When P bound to the Al vacancy in titanium trialuminide [No. 139] (most stable Al vacancy site, P with 4 Ti and 8 Al neighbors) is calculated with r2SCAN, the q_Bader(P) is -1.61 e and the volume of the P atom's Bader basin is 21.0 Å³.
When decohesion at a (111) layer of phosphorus atoms substituting for germanium in germanium [No. 227] (1.79 P atoms/nm² (1 per 4 primitive surface cells), charge-neutral supercell, cleaved between atomic layers 2.46 Å apart, P on the relaxed cleavage surface) is calculated with r2SCAN, the q_Bader(P) is -0.53 e, the nearest P–Ge separation is 2.404 Å, the height of phosphorus relative to the outermost substrate atom is -0.42 Å and the P magnetic moment is 0.00 μB.